Computed values

monoclinic Gd1 O4 Rb2 Sc1 [P2/c, No. 13] | r²SCAN+rVV10 | shear modulus μ 56 GPa | Young's modulus (Y) 142 GPa
LiY3Zn4 [Im-3m] | r2SCAN meta-GGA | shear modulus μ 37 GPa | Young's modulus (Y) 92 GPa
monoclinic Bi1 Ca1 Ge1 H1 O1 Se3 [C2/m, No. 12] | r²SCAN+rVV10 | shear modulus μ 22 GPa | Young's modulus (Y) 56 GPa
Cu8Pt3IrTe7I8 [Cm] | r2SCAN meta-GGA | shear modulus μ 10 GPa | Young's modulus (Y) 27 GPa
orthorhombic Al6 Mo8 N18 Re1 [Amm2, No. 38] | r2SCAN meta-GGA | shear modulus μ 202 GPa | Young's modulus (Y) 491 GPa
cubic O7 Pt2 Y2 [Fd3̄m, No. 227] | r2SCAN meta-GGA | shear modulus μ 103 GPa | Young's modulus (Y) 266 GPa
tetragonal Ba1 Re6 Sb4 Ta16 [P4/mmm, No. 123] | r²SCAN+rVV10 | shear modulus μ 63 GPa | Young's modulus (Y) 166 GPa
orthorhombic Rh1 S6 Sc3 [F222, No. 22] | r²SCAN+rVV10 | shear modulus μ 39 GPa | Young's modulus (Y) 98 GPa